DFT results

## reduced-density amorphous InGaZnO4 (ρ = 4.75 g cm⁻³), O atom (bonded to 2 Ga and 1 Zn; 3.91 Å from the defect) at an O vacancy holding one H (charge -1; as H on metal; the missing O was bonded to 1 Ga and 3 Zn; nearest metals Ga at 1.7 Å, Zn at 1.8 Å, Zn at 2.1 Å, Ga at 3.7 Å and In at 3.7 Å)
LAK on r2SCAN geometries results
remark: such values missed their lab check; a learned potential made the glass; it may ionize in a larger cell; metals trap two of the electrons, and in HSE06 such forms are almost never as stable as charge +1
C_Q(¹⁷O): -3.90 MHz